With DFT (PBEsol), we obtain for Ba₂Mg₂Se₃S (space group Pmm2) a static dielectric constant of 14.2.